ZnO (space group P6_3mc) doped with 5.9×10²⁰ cm⁻³ of Mn replacing 1.39% of the Zn atoms (periodic array of neutral dopants, at the undoped r2SCAN lattice, no spin-orbit coupling) was studied in LAK on r2SCAN geometries (remark: not checked against measurements), where its calculated mean energy of the lowest majority-spin impurity band in the gap above the valence band edge equals 0.08 eV, its calculated minimum energy of the lowest spin-majority impurity band in the band gap, measured from the valence band maximum equals 0.07 eV, its calculated top of the lowest majority-spin impurity band in the gap above the valence band edge equals 0.090 eV, its lowest in-gap impurity-band filling (majority spin) equals 100 %, its percentage of the lowest majority-spin impurity band in the gap residing on Mn equals 64 % and its percentage of the lowest majority-spin in-gap impurity band on the neighbors of Mn equals 16 %.
3C-SiC (F-43m) containing 1.5×10²¹ cm⁻³ of substitutional Tl_C (3.12% of the C sublattice) (periodic neutral impurities, r2SCAN lattice of the undoped host, spin-orbit coupling neglected) was studied in LAK on r2SCAN geometries (remark: not checked against measurements), where its calculated mean energy of the lowest majority-spin impurity band in the gap above the valence band edge equals 1.45 eV, its calculated minimum energy of the lowest spin-majority impurity band in the band gap, measured from the valence band maximum equals 1.30 eV, its calculated top of the lowest majority-spin impurity band in the gap above the valence band edge equals 1.89 eV, its lowest in-gap impurity-band filling (majority spin) equals 100 %, its percentage of the lowest majority-spin impurity band in the gap residing on Tl equals 31 % and its percentage of the lowest majority-spin in-gap impurity band on the neighbors of Tl equals 26 %.